With PBEsol, we obtain for monoclinic (P21/c) ZrO2 with Ta on 12.5% of cation sites and N on 6.25% of anion sites (unstressed, disorder represented by a single Zr28Ta4O60N4 quasirandom cell) (remark: not checked against measurements) a total energy relative to the ferroelectric orthorhombic phase (Pca21) of -65.0 meV per formula unit.
With ωB97M-V//ωB97X-D3(BJ), we obtain for the gas-phase dissociative ionization e⁻ + SnMe3(CH2SiMe3) → SnMe3⁺ + CH2SiMe3 + 2 e⁻ (remark: not checked against measurements) a thermochemical threshold Eth(0 K) of 9.35 eV.
With HSE06, we obtain for interstitial F in HfSiO4 (space group I41/amd) (remark: a lower state may be missing; the host's gap may be too narrow; this method missed its lab check) a double donor level (+/2+) above Ev of 0.81 eV, a double donor level (+/2+) below Ec of 6.41 eV, a transition level (−/+) above Ev of 2.19 eV and a transition level (−/+) below Ec of 5.02 eV.
Calculations on the gas-phase reaction PEt3 + HF → PEt2F + C2H6 with transition-state theory on CCSD(T)//PBE0-D3(BJ) (remark: not checked against measurements; the barrier from the reactants' complex may be much higher) yield a log10 of the effective first-order rate constant in s⁻¹ for 100 Pa of coreactant at 200 °C of -25.6, a log10 of the effective first-order rate constant in s⁻¹ for 100 Pa of coreactant at 300 °C of -20.6 and a log10 of the effective first-order rate constant in s⁻¹ for 100 Pa of coreactant at 400 °C of -17.0.
Calculations on a Ga vacancy with added H near the interface of amorphous SiO2 on amorphous InGaZnO4 (2.6 Å into the amorphous InGaZnO4 from interface 1) with TASK (remark: one site in one model; shallow levels aren't counted; includes a wider rearrangement of the stack) yield a preferred charge state for a Fermi level at the valence band top of amorphous InGaZnO4 of 1 e and an equilibrium defect charge in the n-type limit, EF = EC of amorphous InGaZnO4 of -2 e.
With r²SCAN+rVV10, we obtain for one He atom in low-k organosilicate glass (SiCOH) with a 1:3 CH3:Si ratio (Si30C10O55H30 supercell) (lowest-energy solute site in one amorphous cell, centred 2.87 Å from the nearest atom of the solute-free host, minimum solute–host separation r(He–H) = 2.88 Å) (remark: not checked against measurements; the glass is a bond-switching model) a solution energy E_sol (gas-phase reference, negative = bound) of -0.03 eV and a zero-point energy correction to the solution energy of 0.02 eV.
Calculations on the gas-phase ion-pair formation e⁻ + SbH2(NHMe) → SbH(NHMe)⁺ + H⁻ + e⁻ with r²SCAN-D4//ωB97X-D3(BJ) (remark: not checked against measurements) yield a thermochemical threshold Eth(0 K) of 8.90 eV.
With PBE0-D3(BJ)/SMD//B3LYP-D4 with no outer waters, we obtain for the aqueous conversion of [Sb(C2H4NO2)(OH)2(H2O)] (roughly square pyramidal, singlet, ligand bound by 1 amine N and 1 carboxyl O) to [Sb(C2H4NO2)(OH)2] (seesaw, singlet, ligand bound by 1 amine N and 1 carboxyl O) (balanced by liquid water; ligand, in any protonation state: glycinate) (remark: not checked against measurements) a standard Gibbs free energy change at 25 °C of -11.0 kJ mol⁻¹.
Calculations on wz-AlN with a cation-site Sc concentration of 25% (film orientation (0001), +2% biaxial strain, Al36Sc12N48 simulation cell, one quasi-random structure) with r²SCAN+rVV10 yield a mean Bader charge on Al atoms of 2.49 e, a mean Bader charge on Sc atoms of 1.90 e and a mean Bader charge on N atoms of -2.34 e.
With B3LYP-D4/C-PCM with 12 explicit outer waters, we obtain for [CrCl(OH)2(H2O)3] in water (S = 3/2 state in an octahedral environment) a d_avg(Cr–Cl) of 2.409 Å, a mean Cr–OH bond distance of 1.945 Å, an average Cr–Ow bond distance of 2.050 Å, a total number of HBs donated to the outer solvating waters of 7 and a number of hydrogen bonds accepted from outer-sphere water molecules of 6.
Calculations on C occupying one Si site near the interface between (1-100)-oriented 4H-SiC and its SiO2 overlayer (2.0 Å inside the 4H-SiC as measured from interface 1, site with 4 bonds to C) with HSE06 (remark: one site in one model; one charge is only metastable; this method missed its lab check) yield an ε_vert(-2 → -1) − E_VBM of 4H-SiC of 2.63 eV, a relaxation energy after the vertical transition from charge -2 to -1 of 0.89 eV and a configuration coordinate displacement ΔQ for the -1/-2 transition of 1.5 amu^½ Å.
Calculations on a C atom (bonded to 3 H and Si; one of 3 alike) of gaseous aminotrimethylsilane (SiMe3(NH2)) (molecule in isolation) with r²SCAN ΔSCF on r²SCAN+rVV10 geometries yield a C 1s binding energy (referenced to the vacuum level, calibrated to one measured line) of 289.75 eV, a C 1s chemical shift referenced to the carbon atom bonded to 4 H in the free CH4 molecule of -1.10 eV, an initial-state contribution to the C 1s core-level shift relative to C bonded to 4 H in gas-phase CH4 of -0.29 eV and a final-state relaxation contribution to the C 1s chemical shift from carbon bonded to 4 hydrogen atoms in the free CH4 molecule of -0.81 eV.
With HSE06 on r²SCAN geometries, we obtain for an In atom (bonded to 4 O at 2.04 to 2.13 Å) in a-InGaZnO4 at a low density of 5.53 g/cm³ (no defects, quench #3) (remark: such values missed their lab check, which had only other elements; a learned potential made the glass) a ¹¹⁵In quadrupole coupling C_Q (eQV_zz/h) of -212 MHz.
With TASK, we obtain for a Si dangling bond (backed by two Si and one O) near the interface of HfO2/SiO2 on Si(001) (model 2) (0.6 Å into the Si from interface 4, the lower (001) face of Si against SiO2) (remark: one site in one model; the same calculation in HSE06 failed its lab check) a defect effective U parameter centered on charge state 0 of 1.07 eV.
Calculations on the reaction [C4H10O3P]* + Mo(CO)6 → [C4H10O3P]Mo(CO)5* + CO at a full inhibitor layer of butylphosphonic acid (bound by BuPO3H2 + OH* → PC4H10O3* + H2O; 5.4 per nm²) on amorphous Al2O3 with 7.2 OH per nm² (1.11 nm² cell, gas at 10 Pa) with transition-state theory on HSE06-D3(BJ)//r²SCAN+rVV10 (remark: not checked against measurements; a higher saddle may lie on the way; from a constrained structure, not a true saddle; one patch of a glass that a learned potential made; the constraint may raise the top; the reference layer relaxed to a lower form; the slab has a lower form; with estimated vibrations) yield a log10 of the net rate per site in s⁻¹ at 150 °C, ignoring competing reactions of -26.0, a log10 of the net rate per site in s⁻¹ at 250 °C, ignoring competing reactions of -21.1 and a log10 of the net rate per site in s⁻¹ at 350 °C, ignoring competing reactions of -17.7.
With PBE0-D3(BJ), we obtain for the gas-phase reaction ScCl3(py) → ScCl3 + pyridine (py: pyridine) a d_reactant(Sc-N), leaving ligand of 2.229 Å, a Wiberg-Mayer bond order to the leaving group (total) of 0.41, an inverse compliance constant of the breaking bond of 121 N/m, a Bader charge of the leaving ligand in the reactant of 0.10 e and a De (frozen fragment geometries) of 182 kJ mol⁻¹.
Calculations on an O atom (bonded to H and C) of intact adsorbed acetic acid on clean Ru(0001) surface (adsorption density 0.99 nm⁻²) with r²SCAN ΔSCF on r²SCAN+rVV10 geometries (remark: not checked against measurements) yield an oxygen 1s binding energy plus the work function of the adsorbate-free surface, relative to the 1s binding energy of oxygen bonded to hydrogen and carbon in AcOH vapor of -1.91 eV, an initial-state part of the O 1s shift (relative to O bonded to H and C in gaseous AcOH, after adding the adsorbate-free surface's work function) of 1.29 eV and a final-state (screening) part of the O 1s shift (relative to O bonded to H and C in gaseous AcOH, after adding the adsorbate-free surface's work function) of -3.20 eV.
Calculations on an O vacancy holding one H in amorphous In-Ga-Zn oxide (In:Ga:Zn = 3:2:1) with DD-PBE0 (remark: a learned potential made the glass; not checked against measurements; leaves out sites that trap nothing; some of its traps are shallow in r2SCAN, and may ionise in a larger cell) yield a spread (1σ) of the +1/-1 defect transition level over sites of 0.16 eV and a site-to-site variation (standard deviation) of the +1/-1 level, after any energetically favorable hop at each charge of 0.15 eV.
Calculations on 2H-phase WS2 (P63/mmc) with 12.5% substitution of Ta for W (dopant density 2.3×10²¹ cm⁻³) (neutral dopants periodically arranged in the layered bulk, cell fixed to the undoped r2SCAN+rVV10 one, spin-orbit interaction omitted) with r²SCAN on r²SCAN+rVV10 geometries (remark: not checked against measurements) yield a ΔE of the lowest split CBM level (doped minus undoped) of 0.087 eV, a CB-edge spectral weight in the lowest split level of 68 %, an energy shift on doping of the second-lowest component of the split conduction band minimum of 0.163 eV and a spectral weight of the second-lowest sublevel of the split CBM of 23 %.
Calculations on gaseous OsO2⁺ (cation of: osmium dioxide) with ωB97M-V//ωB97X-D3(BJ) (remark: spin-contaminated) yield a GS spin multiplicity of 2.
Calculations on TiBr4 adsorbed on H/Si(100)-(2×1) at one H per dimer atom (supercell area of 1.18 nm²) with r²SCAN+rVV10 yield a minimum Ti(molecule)–H(surface) distance of 2.98 Å.
With r²SCAN+rVV10 + harmonic transition-state theory on rescaled rev-vdW-DF2 geometries and vibrations, we obtain for migration of atomic hydrogen into the Mo(321) stepped surface (the most weakly bound atom of an adsorbed layer of 14.4 H atoms/nm² (8 per cell), with the others left on the surface, from its most stable site up to 2.15 Å deep to that 2.15 to 4.3 Å deep, no tunneling) (remark: not checked against measurements) a decimal logarithm of the rate constant k in reciprocal seconds at 200 °C of 8.0, a decimal logarithm of the rate constant k in reciprocal seconds at 300 °C of 8.9 and a decimal logarithm of the rate constant k in reciprocal seconds at 400 °C of 9.6.
With r²SCAN+rVV10, we obtain for a shorted capacitor of tetragonal (P4mm) PbTiO3 (001) between Pt(001) electrodes (17 cation planes thick, ending in TiO2, at -3% biaxial strain, fcc Pt strained to fit the film, abrupt single-domain model, planes counted from the interface that the polarization points away from) (remark: not checked against measurements) a DOS at the Fermi level in cation layer 13 of 8.5e-05 per eV per cation, a DOS at the Fermi level in cation layer 14 of 0.00039 per eV per cation, a DOS at the Fermi level in cation layer 15 of 0.0067 per eV per cation, a DOS at the Fermi level in cation layer 16 of 0.022 per eV per cation and a DOS at the Fermi level in cation layer 17 of 0.23 per eV per cation.
Calculations on the aqueous cleavage of the Si-H bond of Si(AsH2)(SiH3)(OH)-H (a cluster model of silicon with arsenic) by HF2⁻ (explicit solvation by 3 further H2O, 1 mol dm⁻³ etchant, by an associative mechanism) with ωB97M-V/SMD//B3LYP-D4 (remark: this method missed its lab check) yield a reactant complex (RC) electronic energy relative to infinitely separated reactants of -42.5 kJ mol⁻¹, an electronic energy of TS1 (Si–F bond formation) relative to the isolated reactants of -17.2 kJ mol⁻¹, an electronic energy change on forming the intermediate adduct from the isolated reactants of -34.3 kJ mol⁻¹, an Eel(TS2, Si–H breaking and H transfer) − Eel(separated reactants) of -0.9 kJ mol⁻¹ and an electronic energy ΔE of the product complex referenced to the free reactants of -103.1 kJ mol⁻¹.
With r²SCAN-D4/SMD//B3LYP-D4, we obtain for the aqueous cleavage of the Si-N bond of Si(NHSiH3)3-NH2 (a cluster model of silicon nitride) by H2O2 (keeping its O-O bond) (explicit solvation by 3 further H2O, 1 mol dm⁻³ etchant, by an associative mechanism) (remark: this method missed its lab check; the change with temperature is unreliable; ωB97M-V's Si-N barriers are far below those from measured etch rates) a log10 of the Eyring rate constant per bond (s⁻¹) at 80 °C and 1 M etchant of 4.6.
Calculations on the polar Pca2₁ phase of ZrO2 with 12.5 cat.% Sb and compensating vacancies on 3.12% of O sites (unstressed, disorder represented by a single Zr28Sb4O62 quasirandom cell) with LDA (remark: not checked against measurements) yield an a-axis lattice constant of 5.272 Å, a lattice constant b of 5.047 Å and a c of 5.061 Å.
Calculations on one hydrogen atom introduced into the amorphous Ni50Zr50 structure (mean over cells, at the highest saddle of the easiest endless path) with r2SCAN (remark: a learned potential made the glass) yield a distance from H to the nearest host atom of 1.72 Å and a coordination number of H of 3.3.
Calculations on the reaction [C6H6N]* + TiCl4 → Cl* + [C6H6N]TiCl3 at a full inhibitor layer of aniline (bound by aniline → C6H6N* + ½ H2; 4.5 per nm²) on clean TiN (100) facet (in-plane cell area 1.78 nm², pressure of the gas 10 Pa) with transition-state theory on rev-vdW-DF2//r²SCAN+rVV10 (remark: not checked against measurements; from a constrained structure, not a true saddle; its electronic state is in doubt; the true top may be higher; with estimated vibrations) yield an Ea(from adsorbed state, 250 °C) in the Arrhenius rate law of 2.70 eV and a decadic logarithm of the rate coefficient in s⁻¹ for reaction out of the adsorbed state at 250 °C of -15.0.
With ωB97M-V//ωB97X-D3(BJ), we obtain for the gas-phase dissociative ionization e⁻ + SiF(NMe2)3 → Si(NMe2)3⁺ + F + 2 e⁻ (remark: not checked against measurements) a thermochemical threshold Eth(0 K) of 11.86 eV.
With r²SCAN+rVV10, we obtain for the reaction Ga* + 3 F* + 2 iPrOH(g) → Ga vacancy + GaF(OiPr)2(g) + 2 HF(g) at a top Ga atom (originally bonded to 3 F and 2 O) on fluorinated β-Ga2O3(010), with 11.6 F per nm² (1.37 nm² cell) (remark: this method missed its lab check on which materials etch; the surface is metastable, as it has a lower form) an overall energy of reaction per atom etched of 5.33 eV.
With r2SCAN, we obtain for the Au_Hf defect in HfZrO4 (space group Pc, No. 7) (ordered alloy, lowest-energy configuration for each charge state) (remark: not checked against measurements) an acceptor level (−/0) above Ev of 0.90 eV, a pressure coefficient of ε(0/-1) − EV of -3 meV/GPa and a pressure coefficient of the depth of the (0/-1) charge transition level below the conduction band edge of 16 meV/GPa.
With rev-vdW-DF2//r²SCAN+rVV10, we obtain for the reaction Ru(cymene)(chd) → Ru(cymene)* + chd (Ru(cymene)(chd) = (1,3-cyclohexadiene)(p-cymene)ruthenium) on AlN(0001) with 0.75 ML NH2 + 0.25 ML NH3 on the surface Al atoms (supercell area of 1.00 nm²) (remark: not checked against measurements; crowded by its periodic images; the polar slab has an unscreened field) an energy of the separated products relative to the separated reactants of 1.93 eV.